crystal & case & functional & remark & log10 of the fractional coverage of physisorbed or chemisorbed intact molecules in equilibrium with the gas at 250 °C, not counting reactions \\
\hline
a-SiO$_2$ slab with 4.1 surface OH per nm² & pentakis(dimethylamido)tantalum adsorbed on a full inhibitor layer of acetic acid (bound by AcOH + OH* → C2H3O2* + H2O; 3.4 per nm²), cell footprint 1.45 nm², gas pressure set to 10 Pa & transition-state theory on optB88-vdW//r2SCAN+rVV10 & not checked against measurements; one patch of a glass that a learned potential made; the slab has a lower form; with estimated vibrations & -9.5 \\